Computed values

Calculations on a free pair of neutral helium and tellurium atoms (lowest-lying state found, taken as positive with the positive pole at Te) with scalar-relativistic r²SCAN yield a dipole moment (0.8 Å apart) of -1.47 D, a dipole moment (0.9 Å apart) of -1.40 D, a dipole moment (1 Å apart) of -1.33 D, a dipole moment (1.1 Å apart) of -1.26 D, a dipole moment (1.2 Å apart) of -1.20 D and a dipole moment (1.3 Å apart) of -1.14 D.
Calculations on gaseous BiCl2(NEt2) with PBE0-D3(BJ) yield a dipole moment of 3.88 D, a HOMO energy of -6.68 eV, a calculated HOMO-LUMO gap of 5.01 eV, a zero-point energy of 369.3 kJ/mol, a standard entropy at 298 K of 467 J/(mol K) and a harmonic wavenumber of the strongest infrared band of 299 cm-1.